a reaction intermediate of MoO<sub>2</sub>F<sub>2</sub> + BH<sub>3</sub> → MoH(O)<sub>2</sub>F + BH<sub>2</sub>F (ligand exchange, gas phase) (singlet, whose only reacting bonds are the old Mo-F and the new Mo-H, off the path) was studied in r²SCAN-D4//ωB97X-D3(BJ) (remark: not checked against measurements), where its relative enthalpy ΔH at 298 K (isolated reactants taken as zero) equals -89.6 kJ mol⁻¹. a reaction intermediate of TiF<sub>4</sub> + AlI<sub>3</sub> → TiF<sub>3</sub>I + AlFI<sub>2</sub> (ligand exchange, gas phase) (singlet state, old and new bonds both present) was studied in r²SCAN-D4//ωB97X-D3(BJ) (remark: not checked against measurements), where its relative enthalpy ΔH at 298 K (isolated reactants taken as zero) equals -65.8 kJ mol⁻¹. the reactant complex of the gas-phase oxidative addition RhCl(PF3) + SiH2Cl2 → Rh(SiH2Cl)Cl2(PF3) (triplet) was studied in ωB97M-V//ωB97X-D3(BJ) (remark: not checked against measurements), where its relative enthalpy ΔH at 298 K (isolated reactants taken as zero) equals -55.6 kJ mol⁻¹. Within PBE0-D3(BJ)//ωB97X-D3(BJ), the encounter complex of RhCl(CO)<sub>2</sub> and Si<sub>2</sub>H<sub>6</sub> en route to the oxidative-addition product Rh(SiH<sub>3</sub>)<sub>2</sub>Cl(CO)<sub>2</sub> in the gas phase (spin singlet) (remark: not checked against measurements) is found to have a relative enthalpy ΔH at 298 K (isolated reactants taken as zero) of -92.2 kJ mol⁻¹. Within PW6B95-D3(BJ)//ωB97X-D3(BJ), the reactant complex of the gas-phase ligand exchange Ti(N(CH3)2)3Cp + AlH3 → TiH(N(CH3)2)2Cp + AlH2(N(CH3)2) (singlet) (remark: not checked against measurements) is found to have a relative enthalpy ΔH at 298 K (isolated reactants taken as zero) of -130.5 kJ mol⁻¹. an intermediate complex in the gas-phase insertion reaction of MoOCl<sub>3</sub> with SiCl<sub>2</sub> forming MoO(SiCl<sub>3</sub>)Cl<sub>2</sub> (doublet, with both the old and the new bonds) was studied in PBE0-D3(BJ)//ωB97X-D3(BJ) (remark: not checked against measurements), where its relative enthalpy ΔH at 298 K (isolated reactants taken as zero) equals -140.0 kJ mol⁻¹. Within PBE0-D3(BJ)//ωB97X-D3(BJ), the product complex of the gas-phase protolysis Ru(EtCp)(dmpd) + HI → Ru(EtCp)I + Hdmpd (singlet; Hdmpd: 2,4-dimethyl-1,3-pentadiene, dmpd: 2,4-dimethylpentadienyl) (remark: not checked against measurements) is found to have a relative enthalpy ΔH at 298 K (isolated reactants taken as zero) of -101.1 kJ mol⁻¹. the reactant complex of the gas-phase oxidative addition MoCp2 + SiH4 → MoH(SiH3)Cp2 (multiplicity = 3) was studied in PW6B95-D3(BJ)//ωB97X-D3(BJ) (remark: not checked against measurements), where its relative enthalpy ΔH at 298 K (isolated reactants taken as zero) equals -12.4 kJ mol⁻¹. the product complex of the gas-phase ligand exchange Pt(acac)2 + Zn(C2H5)2 → Pt(C2H5)(acac) + Zn(C2H5)(acac) (singlet; acac: acetylacetonate) was studied in PW6B95-D3(BJ)//ωB97X-D3(BJ) (remark: not checked against measurements), where its relative enthalpy ΔH at 298 K (isolated reactants taken as zero) equals -123.0 kJ mol⁻¹. Within PBE0-D3(BJ)//ωB97X-D3(BJ), the reactant complex of the gas-phase ligand exchange ScCp3 + AlH3 → ScHCp2 + AlH2Cp (spin singlet) (remark: not checked against measurements) is found to have a relative enthalpy ΔH at 298 K (isolated reactants taken as zero) of -70.3 kJ mol⁻¹. Within PBE0-D3(BJ)//ωB97X-D3(BJ), the reactant complex of the gas-phase reaction Si(CH3)3(NHSi(CH3)3) + B(OH)(OSiH3)2 → Si(CH3)3(OB(OSiH3)2) + Si(CH3)3(NH2) (singlet; second reactant: a molecular model of boron's hydroxyl; surface modeled: silica) (remark: not checked against measurements) is found to have a relative enthalpy ΔH at 298 K (isolated reactants taken as zero) of -39.3 kJ mol⁻¹. the reactant complex of the gas-phase reaction Si(OCH3)3(CH2CH2CH3) + C6H5OH → Si(OCH3)2(OC6H5)(CH2CH2CH3) + CH3OH (singlet; second reactant: a molecular model of a phenolic hydroxyl; surface modeled: an oxidised carbon mask, or a resist) was studied in PW6B95-D3(BJ)//ωB97X-D3(BJ) (remark: not checked against measurements), where its relative enthalpy ΔH at 298 K (isolated reactants taken as zero) equals -35.4 kJ mol⁻¹.